Calculations on C11H11ClN5O7Re (space group P-1) with r2SCAN+rVV10 yield a field gradient Vzz (Re) of 3.96 ×10²¹ V/m², a field gradient's asymmetry (Re) of 0.29, a quadrupole coupling size (Re) of 186 MHz, a highest NQR line (Re) of 54.9 MHz, a field gradient Vzz (Cl) of 0.40 ×10²¹ V/m² and a field gradient's asymmetry (Cl) of 0.96.

With r2SCAN meta-GGA, we obtain for HfSnS2 (space group R-3m) a field gradient Vzz (Hf) of -8.46 ×10²¹ V/m², a field gradient's asymmetry (Hf) of 0.00, a quadrupole coupling size (Hf) of 689 MHz, a highest NQR line (Hf) of 148 MHz, a field gradient Vzz (Sn) of 19.3 ×10²¹ V/m² and a field gradient's asymmetry (Sn) of 0.00.

With r2SCAN meta-GGA, we obtain for MgZrZnAl (space group Pmmm, No. 47) a field gradient Vzz (Al) of 2.94 ×10²¹ V/m², a field gradient's asymmetry (Al) of 0.42, a quadrupole coupling size (Al) of 10.4 MHz and a highest NQR line (Al) of 3.03 MHz.

Calculations on V2WMo (space group P4/mmm) with r2SCAN meta-GGA yield a field gradient Vzz (V) of -0.94 ×10²¹ V/m², a field gradient's asymmetry (V) of 0.98, a quadrupole coupling size (V) of 1.18 MHz, a highest NQR line (V) of 0.226 MHz, a field gradient Vzz (W) of -2.50 ×10²¹ V/m² and a field gradient's asymmetry (W) of 0.00.

Calculations on Sn2TaNbSe4 (space group P-6m2, No. 187) with r2SCAN meta-GGA yield a field gradient Vzz (Nb) of -4.65 ×10²¹ V/m², a field gradient's asymmetry (Nb) of 0.00, a quadrupole coupling size (Nb) of 36.0 MHz and a highest NQR line (Nb) of 6.00 MHz.

Calculations on CaIrInSn (space group Amm2, No. 38) with r2SCAN meta-GGA yield a field gradient Vzz (In) of 12.1 ×10²¹ V/m², a field gradient's asymmetry (In) of 0.21, a quadrupole coupling size (In) of 226 MHz, a highest NQR line (In) of 37.5 MHz, a field gradient Vzz (Sn) of 13.8 ×10²¹ V/m² and a field gradient's asymmetry (Sn) of 0.34.

With r2SCAN meta-GGA, we obtain for GaSbO3 (space group Cc, No. 9) a field gradient Vzz (Ga) of -5.69 ×10²¹ V/m², a field gradient's asymmetry (Ga) of 0.43, a quadrupole coupling size (Ga) of 23.5 MHz, a highest NQR line (Ga) of 12.1 MHz, a field gradient Vzz (Sb) of -34.9 ×10²¹ V/m² and a field gradient's asymmetry (Sb) of 0.10.

Calculations on BaPdSn2Si (space group I4mm, No. 107) with r2SCAN meta-GGA yield a field gradient Vzz (Ba) of 4.71 ×10²¹ V/m², a field gradient's asymmetry (Ba) of 0.00, a quadrupole coupling size (Ba) of 26.9 MHz, a highest NQR line (Ba) of 13.4 MHz, a field gradient Vzz (Pd) of -3.62 ×10²¹ V/m² and a field gradient's asymmetry (Pd) of 0.00.

Calculations on Ba4CuRe2O12 (space group C2/m, No. 12) with r2SCAN+U yield a field gradient Vzz (Cu) of -20.4 ×10²¹ V/m², a field gradient's asymmetry (Cu) of 0.01, a quadrupole coupling size (Cu) of 109 MHz, a highest NQR line (Cu) of 54.4 MHz, a field gradient Vzz (Re) of -13.6 ×10²¹ V/m² and a field gradient's asymmetry (Re) of 0.28.

Calculations on CsYCuBr5 (space group C2/c, No. 15) with r2SCAN+rVV10 yield a field gradient Vzz (Cs) of 7.75 ×10²¹ V/m², a field gradient's asymmetry (Cs) of 0.25, a quadrupole coupling size (Cs) of 0.643 MHz, a highest NQR line (Cs) of 0.137 MHz, a field gradient Vzz (Y) of -1.92 ×10²¹ V/m² and a field gradient's asymmetry (Y) of 0.19.

Calculations on Ca2VO4 (space group I-42d, No. 122) with r2SCAN+U yield a field gradient Vzz (Ca) of -3.08 ×10²¹ V/m², a field gradient's asymmetry (Ca) of 0.12, a quadrupole coupling size (Ca) of 3.04 MHz, a highest NQR line (Ca) of 0.651 MHz, a field gradient Vzz (V) of 0.31 ×10²¹ V/m² and a field gradient's asymmetry (V) of 0.00.

With r2SCAN meta-GGA, we obtain for YAu2Zn (space group Pnma, No. 62) a field gradient Vzz (Y) of 5.42 ×10²¹ V/m², a field gradient's asymmetry (Y) of 0.34, a field gradient Vzz (Zn) of -3.22 ×10²¹ V/m², a field gradient's asymmetry (Zn) of 0.49, a quadrupole coupling size (Zn) of 9.49 MHz and a highest NQR line (Zn) of 2.73 MHz.

With r2SCAN meta-GGA, we obtain for Ba5Sb (space group C2/m, No. 12) a field gradient Vzz (Sb) of -11.0 ×10²¹ V/m², a field gradient's asymmetry (Sb) of 0.56, a quadrupole coupling size (Sb) of 144 MHz and a highest NQR line (Sb) of 41.0 MHz.

With r2SCAN meta-GGA, we obtain for AcCoC2 (space group Amm2) a field gradient Vzz (Ac) of -39.8 ×10²¹ V/m², a field gradient's asymmetry (Ac) of 0.04, a field gradient Vzz (Co) of 11.4 ×10²¹ V/m², a field gradient's asymmetry (Co) of 0.33, a quadrupole coupling size (Co) of 116 MHz and a highest NQR line (Co) of 24.5 MHz.

Calculations on Zr2AsTe (space group P6_3/mmc, No. 194) with r2SCAN meta-GGA yield a field gradient Vzz (Zr) of 0.25 ×10²¹ V/m², a field gradient's asymmetry (Zr) of 0.00, a quadrupole coupling size (Zr) of 1.07 MHz, a highest NQR line (Zr) of 0.322 MHz, a field gradient Vzz (As) of 2.17 ×10²¹ V/m² and a field gradient's asymmetry (As) of 0.00.

Calculations on NbCoSi (space group P4/nmm, No. 129) with r2SCAN meta-GGA yield a field gradient Vzz (Nb) of -3.57 ×10²¹ V/m², a field gradient's asymmetry (Nb) of 0.00, a quadrupole coupling size (Nb) of 27.6 MHz, a highest NQR line (Nb) of 4.60 MHz, a field gradient Vzz (Co) of 1.38 ×10²¹ V/m² and a field gradient's asymmetry (Co) of 0.00.

Calculations on Y2ScGaO (space group P4/mmm, No. 123) with r2SCAN meta-GGA yield a field gradient Vzz (Ga) of -2.93 ×10²¹ V/m², a field gradient's asymmetry (Ga) of 0.00, a quadrupole coupling size (Ga) of 12.1 MHz, a highest NQR line (Ga) of 6.06 MHz, a field gradient Vzz (O) of -0.80 ×10²¹ V/m² and a field gradient's asymmetry (O) of 0.00.

With r2SCAN+rVV10, we obtain for Sr2Ca3Bi4 (space group P2_1/c, No. 14) a field gradient Vzz (Sr) of 4.14 ×10²¹ V/m², a field gradient's asymmetry (Sr) of 0.85, a quadrupole coupling size (Sr) of 30.5 MHz and a highest NQR line (Sr) of 4.77 MHz.

With r2SCAN meta-GGA, we obtain for SrLa2SnO6 (space group R3) a field gradient Vzz (Sr) of 5.11 ×10²¹ V/m², a field gradient's asymmetry (Sr) of 0.00, a quadrupole coupling size (Sr) of 37.7 MHz, a highest NQR line (Sr) of 6.28 MHz, a field gradient Vzz (Sn) of 1.25 ×10²¹ V/m² and a field gradient's asymmetry (Sn) of 0.00.

Calculations on Sr8GaRh3O16 (space group I-42m, No. 121) with r2SCAN meta-GGA yield a field gradient Vzz (Ga) of -5.52 ×10²¹ V/m², a field gradient's asymmetry (Ga) of 0.40, a quadrupole coupling size (Ga) of 22.8 MHz and a highest NQR line (Ga) of 11.7 MHz.

Calculations on Ba3Ag2In (space group Cmmm, No. 65) with r2SCAN meta-GGA yield a field gradient Vzz (Ag) of -0.97 ×10²¹ V/m², a field gradient's asymmetry (Ag) of 0.14, a field gradient Vzz (In) of -7.54 ×10²¹ V/m², a field gradient's asymmetry (In) of 0.94, a quadrupole coupling size (In) of 141 MHz and a highest NQR line (In) of 21.7 MHz.

Calculations on Y2Mg3Pt4 (space group P2_1/c, No. 14) with r2SCAN meta-GGA yield a field gradient Vzz (Y) of 1.82 ×10²¹ V/m² and a field gradient's asymmetry (Y) of 0.59.

Calculations on CaNi4O8 (space group R-3m) with r2SCAN+U yield a field gradient Vzz (Ca) of -6.59 ×10²¹ V/m², a field gradient's asymmetry (Ca) of 0.00, a quadrupole coupling size (Ca) of 6.50 MHz and a highest NQR line (Ca) of 1.39 MHz.

Calculations on LaPd3Rh4O12 (space group Im-3) with r2SCAN meta-GGA yield a field gradient Vzz (La) of 0.00 ×10²¹ V/m², a field gradient Vzz (Rh) of 4.09 ×10²¹ V/m², a field gradient's asymmetry (Rh) of 0.00, a field gradient Vzz (O) of -9.96 ×10²¹ V/m², a field gradient's asymmetry (O) of 0.53 and a quadrupole coupling size (O) of 6.17 MHz.

With r2SCAN+rVV10, we obtain for RbSbBr6 (space group C2/c, No. 15) a field gradient Vzz (Rb) of -0.96 ×10²¹ V/m², a field gradient's asymmetry (Rb) of 0.07, a quadrupole coupling size (Rb) of 3.09 MHz, a highest NQR line (Rb) of 1.55 MHz, a field gradient Vzz (Sb) of 1.89 ×10²¹ V/m² and a field gradient's asymmetry (Sb) of 0.36.

Calculations on Ta2Nb3Mo2 (space group R-3m, No. 166) with r2SCAN meta-GGA yield a field gradient Vzz (Ta) of -0.60 ×10²¹ V/m², a field gradient's asymmetry (Ta) of 0.00, a quadrupole coupling size (Ta) of 45.7 MHz, a highest NQR line (Ta) of 9.79 MHz, a field gradient Vzz (Mo) of 0.34 ×10²¹ V/m² and a field gradient's asymmetry (Mo) of 0.00.

Calculations on Ni9SnGe2 (space group P4/mmm, No. 123) with r2SCAN meta-GGA yield a field gradient Vzz (Sn) of 2.05 ×10²¹ V/m², a field gradient's asymmetry (Sn) of 0.00, a field gradient Vzz (Ge) of -0.61 ×10²¹ V/m², a field gradient's asymmetry (Ge) of 0.00, a quadrupole coupling size (Ge) of 2.91 MHz and a highest NQR line (Ge) of 0.485 MHz.

With r2SCAN meta-GGA, we obtain for Ca2ZnGe3 (space group P6_3/mmc, No. 194) a field gradient Vzz (Ca) of 0.73 ×10²¹ V/m², a field gradient's asymmetry (Ca) of 0.00, a quadrupole coupling size (Ca) of 0.715 MHz, a highest NQR line (Ca) of 0.153 MHz, a field gradient Vzz (Zn) of 11.4 ×10²¹ V/m² and a field gradient's asymmetry (Zn) of 0.00.

Calculations on HfZr2Ru5B2 (space group P4/mbm) with r2SCAN meta-GGA yield a field gradient Vzz (Hf) of -3.40 ×10²¹ V/m², a field gradient's asymmetry (Hf) of 0.00, a quadrupole coupling size (Hf) of 277 MHz, a highest NQR line (Hf) of 59.3 MHz, a field gradient Vzz (Zr) of 4.94 ×10²¹ V/m² and a field gradient's asymmetry (Zr) of 0.28.

Calculations on Y3CuGa3Ge2 (space group P-62m, No. 189) with r2SCAN meta-GGA yield a field gradient Vzz (Ga) of -4.85 ×10²¹ V/m², a field gradient's asymmetry (Ga) of 0.53, a quadrupole coupling size (Ga) of 20.1 MHz, a highest NQR line (Ga) of 10.5 MHz, a field gradient Vzz (Ge) of -11.7 ×10²¹ V/m² and a field gradient's asymmetry (Ge) of 0.00.

Calculations on C10H10FeN12O2 (space group P21/c) with r2SCAN+rVV10 yield a field gradient Vzz (Fe) of 6.90 ×10²¹ V/m², a field gradient's asymmetry (Fe) of 0.56, a field gradient Vzz (O) of -12.6 ×10²¹ V/m², a field gradient's asymmetry (O) of 0.59, a quadrupole coupling size (O) of 7.83 MHz and a highest NQR line (O) of 2.22 MHz.

Calculations on CsRbK2OBr2 (space group I4mm, No. 107) with r2SCAN+rVV10 yield a field gradient Vzz (Cs) of -12.7 ×10²¹ V/m², a field gradient's asymmetry (Cs) of 0.00, a quadrupole coupling size (Cs) of 1.05 MHz, a highest NQR line (Cs) of 0.226 MHz, a field gradient Vzz (Rb) of -8.72 ×10²¹ V/m² and a field gradient's asymmetry (Rb) of 0.00.